Simulation summary

Cu$_{2}$CdGeTeS$_{3}$ in Cm, #8 / r2SCAN / crystallographic density D$_{x}$: 5.11 g/cm3 / signed distance to the hull of all other phases (positive above): 41 meV atom⁻¹ / energy of cohesion: 3.39 eV per atom
Ba8Bi15TaO48 in P312 / r2SCAN / cell volume per atom: 17.4 Å3/atom
Pr$_{2}$O$_{2}$S (praseodymium oxysulphide) in P-3m1, #164 / HSE06 (remark: 4f levels left out) / calculated energy band gap: 3.93 eV
KAg$_{2}$SbS$_{4}$ in I-42m, #121, neutral S-site vacancy, S-rich / r2SCAN / energy of formation: 0.48 eV
Ba$_{3}$MgO$_{4}$ in Pnma, #62 / r2SCAN+rVV10 / enthalpy of formation: -2.77 eV per atom
Sc2FeIr5B2 in P4/mbm, (311) surface / r2SCAN / work function Φ: 4.51 eV
YNi3Sn2 in P6/mmm / r2SCAN / cell volume per atom: 17.3 Å3/atom
PuMnAl$_{2}$ in Cmcm, #63 / r2SCAN / cell volume per atom: 17.9 Å3/atom
Pa$_{2}$PtAl$_{3}$ in P6$_{3}$/mmc, #194, (10-10) facet / r2SCAN / surface formation energy: 1.55 J/m²
LaPd$_{2}$Ga in Pnma, #62 / PBEsol / shear modulus: 34 GPa / E-modulus: 92 GPa
BaAl$_{2}$Ge$_{2}$ in I4/mmm, #139, (1 0 5) facet / r2SCAN / surface formation energy: 0.60 J/m²
CuGeAsSe in Pmn2$_{1}$, #31 / HSE06 / calculated energy band gap: 0.35 eV
Hf$_{4}$NbN$_{5}$ in R3m, #160 / r2SCAN / crystallographic density D$_{x}$: 12.75 g/cm3 / signed distance to the hull of all other phases (positive above): 58 meV atom⁻¹ / energy of cohesion: 7.33 eV per atom / DOS at the Fermi level: 0.21 per eV per atom
Sc$_{10}$Ge$_{3}$Te$_{3}$ in P-62m, #189, (10-12) facet / r2SCAN+rVV10 / work function Φ: 3.53 eV
Hf3PSe3 in I4132 / r2SCAN+rVV10 / bulk modulus: 87 GPa
CdIn$_{2}$GeAs$_{4}$ in I-4, #82 / r2SCAN / bulk modulus: 59 GPa
Sr$_{3}$Ga$_{2}$O$_{6}$ in P2$_{1}$, #4 / HSE06+D3 / magnetic moment: 0.00 μB per atom
HfWRe in Imma, #74, (2 1 1) facet / r2SCAN / surface formation energy: 3.23 J/m²
Ag$_{2}$CdSiSeS$_{3}$ in Cm, #8 / HSE06 / calculated minimum direct energy gap: 2.01 eV / calculated band gap including spin-orbit coupling: 1.86 eV
Sr3Au4Ga4 in Immm, neutral Sr vacancy, Sr-rich / r2SCAN / energy of formation: 3.17 eV
HfCu$_{2}$ in P6/mmm, #191, (10-11) facet / r2SCAN / surface formation energy: 1.81 J/m²
Mn$_{5}$Co$_{6}$Al in Cmmm, #65, (1 1 0) facet / r2SCAN / surface formation energy: 2.40 J/m²
Ag$_{2}$HgSnSe$_{3}$S in Cm, #8, (1 1 0) facet / HSE06, as a correction to r2SCAN+rVV10 (remark: a learned potential puts a cut that couldn't be used 0.07 J/m² lower) / ionisation potential at the HSE06 level: 5.68 eV / HSE06 electron affinity of the most stable surface: 5.08 eV
CdGa$_{2}$SiN$_{4}$ in I-42m, #121 / r2SCAN / bulk modulus: 194 GPa
Li$_{32}$Ta$_{31}$SiO$_{64}$ in Cm, #8 / r2SCAN (remark: the magnetic order is undecided) / magnetic moment: 0.01 μB per atom
Ba$_{2}$RhZn in P6$_{3}$/mmc, #194 / vdW-DF-cx / crystallographic density D$_{x}$: 5.35 g/cm3 / signed distance to the hull of all other phases (positive above): -37 meV atom⁻¹ / DOS at the Fermi level: 1.16 per eV per atom
YZrRu2 in P4/mmm, (211) surface / r2SCAN+rVV10 / surface formation energy: 2.43 J/m²
Ca$_{7}$Ni$_{12}$ReO$_{32}$ in Cm, #8 / r2SCAN+U / crystallographic density D$_{x}$: 4.80 g/cm3 / signed distance to the hull of all other phases (positive above): 90 meV atom⁻¹
Ga(NO$_{2}$)(NO$_{3}$)$_{4}$ in C2, #5 / r2SCAN+rVV10 / crystallographic density D$_{x}$: 2.49 g/cm3 / signed distance to the hull of all other phases (positive above): -10 meV atom⁻¹ / energy of cohesion: 3.81 eV per atom
MnPt$_{2}$Al$_{4}$ in R-3m, #166 / r2SCAN+rVV10 / enthalpy of formation: -0.86 eV per atom
Ni47AuGe16 in I4/mmm / r2SCAN / bulk modulus: 212 GPa
Li3OCl in Pm-3m, neutral Li vacancy, Li-rich / r2SCAN / energy of formation: 4.12 eV